MgYPdAg (F4̄3m) by PBEsol → elastic constant C44 20.82 GPa, Voigt-Reuss-Hill Poisson ratio ν_VRH 0.389, isotropic aggregate VP 4.034 km s⁻¹, polycrystalline transverse sound velocity 1.721 km s⁻¹, Debye temperature ΘD from the average sound velocity 215.3 K
CsZnAs (P6̄m2) by PET-OMat-S+D3(BJ) (machine-learned potential) → elastic constant C44 11.99 GPa, Voigt-Reuss-Hill Poisson ratio ν_VRH 0.249, isotropic aggregate VP 3.394 km s⁻¹, polycrystalline transverse sound velocity 1.961 km s⁻¹, Debye temperature ΘD from the average sound velocity 207.5 K
BaYPd2Ga2 (P-3m1) by PET-MAD-S 1.6 (machine-learned potential) → elastic constant C44 19.00 GPa, Voigt-Reuss-Hill Poisson ratio ν_VRH 0.348, isotropic aggregate VP 3.655 km s⁻¹, polycrystalline transverse sound velocity 1.763 km s⁻¹, Debye temperature ΘD from the average sound velocity 206.3 K
TiZn₂ (P6̄2m) by SevenNet-0 (machine-learned potential) → elastic constant C44 37.03 GPa, Voigt-Reuss-Hill Poisson ratio ν_VRH 0.364, isotropic aggregate VP 4.728 km s⁻¹, polycrystalline transverse sound velocity 2.188 km s⁻¹, Debye temperature ΘD from the average sound velocity 297.7 K
MoSnO4 (P213) by PBEsol → elastic constant C44 15.61 GPa, Voigt-Reuss-Hill Poisson ratio ν_VRH 0.184, isotropic aggregate VP 2.903 km s⁻¹, polycrystalline transverse sound velocity 1.806 km s⁻¹, Debye temperature ΘD from the average sound velocity 235.0 K
BTeF (R3m) by PET-MAD-S 1.6+D3(BJ) (machine-learned potential) → elastic constant C44 8.48 GPa, Voigt-Reuss-Hill Poisson ratio ν_VRH 0.216
BaPtCu₄ (P6̄m2) by PET-OMAD-S (machine-learned potential) → elastic constant C44 44.94 GPa, Voigt-Reuss-Hill Poisson ratio ν_VRH 0.339, isotropic aggregate VP 3.833 km s⁻¹, polycrystalline transverse sound velocity 1.894 km s⁻¹, Debye temperature ΘD from the average sound velocity 247.4 K
LaRu₂BGe₂ (P4/mmm) by PET-OMAD-S (machine-learned potential) → elastic constant C44 42.58 GPa, Voigt-Reuss-Hill Poisson ratio ν_VRH 0.289, isotropic aggregate VP 5.288 km s⁻¹, polycrystalline transverse sound velocity 2.883 km s⁻¹, Debye temperature ΘD from the average sound velocity 379.4 K
Pd5AgS (P4/mmm) by PBEsol → elastic constant C44 37.93 GPa, Voigt-Reuss-Hill Poisson ratio ν_VRH 0.373, isotropic aggregate VP 4.734 km s⁻¹, polycrystalline transverse sound velocity 2.131 km s⁻¹, Debye temperature ΘD from the average sound velocity 290.0 K
ScIn₂Ga₂N₅ (R3m) by MACE-MPA-0 (machine-learned potential) → elastic constant C44 25.79 GPa, Voigt-Reuss-Hill Poisson ratio ν_VRH 0.341, isotropic aggregate VP 5.553 km s⁻¹, polycrystalline transverse sound velocity 2.725 km s⁻¹, Debye temperature ΘD from the average sound velocity 377.3 K
TaNiCuAl (F4̄3m) by LDA → elastic constant C44 94.76 GPa, Voigt-Reuss-Hill Poisson ratio ν_VRH 0.367, isotropic aggregate VP 5.210 km s⁻¹, polycrystalline transverse sound velocity 2.390 km s⁻¹, Debye temperature ΘD from the average sound velocity 340.8 K
Sr₂TlIO₆ (R3) by MACE-MPA-0 (machine-learned potential) → elastic constant C44 25.29 GPa, Voigt-Reuss-Hill Poisson ratio ν_VRH 0.345, isotropic aggregate VP 4.280 km s⁻¹, polycrystalline transverse sound velocity 2.082 km s⁻¹, Debye temperature ΘD from the average sound velocity 266.1 K